Simulation summary

According to optB86b-vdW on r2SCAN geometries, dissolved Hf in Pd2Si (P-62m) (rich limits set by the pure elements or spontaneous vacancies, ignoring other compounds) (remark: the same calculation in r2SCAN missed its lab check; this route is in doubt) has a Q (V_Pd mechanism, equilibrium, Pd-rich, from the most stable site) of 4.52 eV and an equilibrium Ea for Pd-vacancy-assisted diffusion from the ground-state site, Si-rich of 1.92 eV.